Computed values

Task: estimate the DD-RSH-CAM result for CsNaZnO2 in #15.
Answer: calculated band gap 5.51 eV

Task: estimate the HSE06 result for Hf3CO2 in #139.
Answer: density of states within about 0.2 eV of the Fermi level 0.308 states/eV per atom

Task: estimate the r2SCAN result for VPdNi2Ge2 in #99 (under 10 GPa).
Answer: volume 12.7 Å³/atom

Task: estimate the r2SCAN result for Ca3Sr3As4P2 in #189.
Answer: bulk modulus 48 GPa